Calculated properties

HSE06 gives V_Si near the interface of SiO2 on a strain-relaxed Si0.25Ge0.75(001) substrate (8.0 Å from interface 1 on the Si0.25Ge0.75 side, at a site with 3 Ge and 1 Si nearest neighbours) (remark: one site in one model; this method missed its lab check) an isotropic Ge-73 hyperfine coupling of the atom with the most spin (charge state -1) of -255.7 MHz.